Computed values

Task: estimate the r²SCAN result for Ba2HfNbO6 (space group Fm-3m) (remark: the magnetic order is undecided).
Answer: net magnetic moment 0.0 μB/atom